Computed values

With r2SCAN-D4//ωB97X-D3(BJ), we obtain for the reactant complex of the gas-phase ligand exchange Rh(C2H4)2Cp + Al(CH3)3 → Rh(C2H4)2(CH3) + Al(CH3)2Cp (singlet) (remark: not checked against measurements) a H − H(separated reactants) at 298 K of -37.9 kJ/mol.
With ωB97M-V//ωB97X-D3(BJ), we obtain for the product complex of the gas-phase silylation Rh(acac)3 + SiH4 → Rh(SiH3)(acac)2 + Hacac (singlet; Hacac: acetylacetone (enol), acac: acetylacetonate) (remark: not checked against measurements) a H − H(separated reactants) at 298 K of -31.7 kJ/mol.
With ωB97M-V//ωB97X-D3(BJ), we obtain for the product complex of the gas-phase abstraction NbBr5 + SiCl3 → NbBr4 + SiBrCl3 (doublet) (remark: not checked against measurements) a H − H(separated reactants) at 298 K of -191.0 kJ/mol.
Calculations on the reactant complex of the gas-phase insertion MoO2F2 + SiCl2 → MoO2(SiCl2F)F (singlet) with ωB97M-V//ωB97X-D3(BJ) (remark: not checked against measurements) yield a H − H(separated reactants) at 298 K of -45.1 kJ/mol.
Calculations on the product complex of the gas-phase reaction Si(OCH3)3(CH2CH2CH3) + Si(OH)3(Si(OH)3) → Si(OCH3)2(Si(OH)3)(CH2CH2CH3) + Si(OH)3(OCH3) (singlet; second reactant: a molecular model of an oxygen vacancy, which is an Si-Si bond; surface modeled: silica) with ωB97M-V//ωB97X-D3(BJ) (remark: not checked against measurements) yield a H − H(separated reactants) at 298 K of -69.7 kJ/mol.
Calculations on the initial complex of MoO2Cl2 with AlI3 on the gas-phase ligand-exchange pathway to MoO2ClI + AlClI2 (in the singlet electronic state) with PBE0-D3(BJ)//ωB97X-D3(BJ) (remark: not checked against measurements) yield a H − H(separated reactants) at 298 K of -79.5 kJ/mol.
With r2SCAN-D4//ωB97X-D3(BJ), we obtain for the product complex of the gas-phase silylation AlCl3 + SiH4 → Al(SiH3)Cl2 + HCl (singlet) (remark: not checked against measurements) a H − H(separated reactants) at 298 K of 111.1 kJ/mol.
With ωB97M-V//ωB97X-D3(BJ), we obtain for the gas-phase complex formed between NbCl5 and (CH3)2NNH2 before protolysis releases HCl and leaves Nb(CH3N(CH3)NH)Cl4 (in the singlet electronic state) (remark: not checked against measurements) a H − H(separated reactants) at 298 K of -107.8 kJ/mol.